First-principles data

TlK2CsF4 (space group Cm) was studied in rev-vdW-DF2 (remark: doubtful: it includes the strain energy of another functional's geometry), where its energy of mixing from Cs3TlF4 and K3TlF4 in the R3m structure equals 38.70 meV/atom.